Calculated properties

Formula & Space group & System & Method & Strain normal to the (0001) plane [%] \\
\hline
Sb$_{2}$Sc$_{2}$Se$_{3}$Te$_{3}$ & R3m & -0.5% biaxial strain in the (0001) plane & HSE06+D3 & 0.339 \\
In$_{2}$AlP$_{2}$As & P3m1 & -1.6% biaxial strain in the (0001) plane & hybrid DFT (HSE06) & 0.887 \\
MnCr$_{2}$SiSe$_{6}$ & R3 & -2% biaxial strain in the (0001) plane & hybrid DFT (HSE06) & 1.702 \\
PtMo2Se2Te4 & P-6m2 & +1% biaxial strain in the (0001) plane & r2SCAN+rVV10 & -0.816 \\